r2SCAN+rVV10, for its lowest face gives HgCd2 (space group I4/mmm) an E_surf of 0.52 J/m2 and a WF of 3.99 eV. r2SCAN+rVV10, for its lowest face gives orthorhombic Ba3Cu11 (space group Immm) an E_surf of 0.95 J/m2 and a WF of 2.98 eV. r2SCAN, for its lowest face gives orthorhombic V12IrGe3 (space group Pmmm) an E_surf of 2.48 J/m2 and a WF of 3.97 eV. r2SCAN+rVV10, for its lowest face gives Sr2AlGe3 (space group Pnma) an E_surf of 0.79 J/m2 and a WF of 3.16 eV. r2SCAN, for its lowest face gives monoclinic Eu3NbO6 (space group P21/c) an E_surf of 0.96 J/m2 and a WF of 3.16 eV. r2SCAN+U, for its lowest face gives rhombohedral CaNi4O8 (space group R-3m) an E_surf of 0.88 J/m2. r2SCAN+rVV10, for its lowest face gives tetragonal ZnBeTe2 (space group I-42d) an E_surf of 0.50 J/m2 and an ionization potential of the surface of 5.47 eV. r2SCAN+rVV10, for its lowest face predicts that cubic ordered Ge0.875Si0.125 (space group P-43m) has an E_surf of 1.22 J/m2. r2SCAN, for its lowest face gives chalcopyrite CuGaS2 an E_surf of 0.54 J/m2 and an ionization potential of the surface of 5.49 eV. r2SCAN+rVV10, for its lowest face predicts that tetragonal Ca2CuO2Cl2 (space group I4/mmm) has an E_surf of 0.24 J/m2 and an ionization potential of the surface of 5.63 eV. r2SCAN+rVV10, for its lowest face gives Ga2SiS (space group I-42d) an E_surf of 0.89 J/m2 and an ionization potential of the surface of 5.34 eV. r2SCAN+rVV10, for its lowest face gives tetragonal La4Bi2O (space group P4/nmm) an E_surf of 0.62 J/m2 and a WF of 2.23 eV. r2SCAN, for its lowest face gives tetragonal Y2BiO2 (space group I4/mmm) an E_surf of 0.84 J/m2 and a WF of 3.57 eV. r2SCAN, for its lowest face gives Zr2C (space group R-3m) an E_surf of 1.61 J/m2 and a WF of 4.43 eV. r2SCAN, for its lowest face predicts that MnP-type NiSi has an E_surf of 1.73 J/m2 and a WF of 4.79 eV. As measured, it has a work function of 4.7 eV. r2SCAN+rVV10, for its lowest face gives Ag2CdSnTe4 (space group I-42m) an E_surf of 0.30 J/m2 and an ionization potential of the surface of 5.20 eV. r2SCAN, for its lowest face predicts that Mn5Si3-type Y5Si3 has an E_surf of 1.18 J/m2 and a WF of 3.39 eV. In experiments on it, the work function is 3.5 eV. r2SCAN+rVV10, for its lowest face gives orthorhombic BaPbO3 (space group Imma) an E_surf of 1.11 J/m2 and an ionization potential of the surface of 6.27 eV. r2SCAN, for its lowest face predicts that tetragonal La3Si2 (space group P4/mbm) has an E_surf of 0.89 J/m2 and a WF of 2.63 eV. r2SCAN+rVV10, for its lowest face gives tetragonal In4SbSe3 (space group I4/mmm) an E_surf of 0.43 J/m2 and a WF of 4.32 eV. r2SCAN, for its lowest face gives tetragonal CaHf2Ir3 (space group P4/mmm) an E_surf of 1.14 J/m2 and a WF of 1.90 eV. r2SCAN+rVV10, for its lowest face predicts that orthorhombic RbCu2TaTe4 (space group Ama2) has an E_surf of 0.21 J/m2 and an ionization potential of the surface of 4.13 eV. r2SCAN, for its lowest face predicts that monoclinic Dy3Sc2Se7 (space group C2/m) has an E_surf of 0.51 J/m2 and a WF of 4.30 eV. r2SCAN+rVV10, for its lowest face gives rhombohedral In3Se4 (space group R-3m) an E_surf of 0.14 J/m2 and a WF of 5.17 eV.